First-principles data

Within r2SCAN on r2SCAN+rVV10 geometries, the reaction Si-C + HF → Si-F + H-C of one molecule with one Si-C bond in amorphous Si40O40N18C10H14 cell representing SiOCN with 11 at.% H (3 typical bonds, averaged) (remark: the same calculation in r2SCAN+rVV10 missed its lab check on reaction energies; the glass is a bond-switching model) is found to have a ΔEr with respect to the isolated gas molecule and the empty glass host (exothermic if < 0) of -0.49 eV.
Within r2SCAN+rVV10, the reconstructed hydroxylated (0001) surface of hexagonal La2O3 with 5.0 of its OH groups per nm² replaced by fluorine (1.20 nm² surface cell) is found to have a mean Bader charge of added F bonded to 3 La of -0.82 e and a mean F-La bond length for added F bonded to 3 La of 2.481 Å.
Within r2SCAN, dissolved Si in Ta in Im-3m (remark: this method missed its lab check) is found to have an equilibrium interstitial diffusion activation energy Q, measured from its lowest-energy site of 3.26 eV.
An inhibitor layer of pivalic acid (bound by tBuCOOH → C5H9O2* + ½ H2) on Ru(0001) (clean surface) (1.57 nm² supercell) was studied in r2SCAN+rVV10 (remark: this method missed its lab check on layers' densities and losses), where its differential adsorption reaction energy per molecule, 3.8 → 4.4 molecules/nm² (negative = exothermic) equals -0.23 eV.
the gas-phase reaction Nb(N(CH3)2)5 → Nb(CH3NCH2)(N(CH3)2)3 + HN(CH3)2 was studied in r2SCAN-D4//PBE0-D3(BJ) (remark: the same calculation in ωB97M-V missed its lab check on main-group barriers), where its single-step activation enthalpy at 298 K equals 120.5 kJ mol⁻¹.
Within ωB97M-V//ωB97X-D3(BJ), the gas-phase ion-pair formation e⁻ + Ge(CH2Ph)Cl3 → Ge(CH2Ph)Cl2⁺ + Cl⁻ + e⁻ (remark: not checked against measurements) is found to have a thermochemical threshold Eth(0 K) of 7.71 eV.
Within a mean-field microkinetic model on r2SCAN+rVV10//rev-vdW-DF2 (worse than guessing on published processes), thermally driven ALD of molybdenum on Mo(321) with [Mo(η5-C5H5)(CO)2(NO)] in the first half-cycle and H2O in the second (doses: 10 Pa for 2 s then 100 Pa for 10 s, with 5 s purges) (remark: this model missed its lab check; every site acts as a step edge in the model; the model has no sink for the precursor's carbon, so any that stays limits growth; saturation is unsure, as dense layers rebuild the surface; no growth of Mo, with solid C favoured; that may be false, as this functional puts deposition too far uphill; not yet steady) is found to have a net GPC (Mo, 200 °C) of 0.039 atoms/nm².
Within HSE06 (partly with r2SCAN force constants) + T-matrix and Boltzmann transport, P on Ge's site in zinc-blende GeSi in F-43m (ordered model, charge +1, no free-carrier scattering, 1e20 defects/cm³) (remark: the same calculation in r2SCAN missed its lab check on dopants that give free carriers; the real, disordered material conducts heat much less well) is found to have a mean phonon scattering rate at 0.5 THz due solely to defect-induced IFC changes of 0.00035 ns⁻¹, a mean phonon scattering rate at 1 THz due solely to defect-induced IFC changes of 0.0054 ns⁻¹, a mean phonon scattering rate at 1.5 THz due solely to defect-induced IFC changes of 0.030 ns⁻¹, a mean phonon scattering rate at 2 THz due solely to defect-induced IFC changes of 0.15 ns⁻¹, a mean phonon scattering rate at 3 THz due solely to defect-induced IFC changes of 6.0 ns⁻¹ and a mean phonon scattering rate at 4 THz due solely to defect-induced IFC changes of 11 ns⁻¹.